Computed values

## BaMoAl4Ge2 (P4/mmm)
DFT-r2SCAN results
cell volume per atom: 20.6 Å^3/atom

## rhombohedral CrF6V (R-3, rhombohedral), transition: Curie
PBE force theorem, mean field results
mean-field T_C from force-theorem exchange parameters: 178 K

## TlSe-type thallium indium diselenide
r²SCAN+rVV10 results
energy cost of selenium loss to the elemental solid: 1.33 eV per Se atom
first-step mass loss due to Se release: 33.1 %

## orthorhombic Al2H3O6V (Pmn2_1, orthorhombic)
r²SCAN+U+rVV10 results
net magnetization: 0.00 μB per atom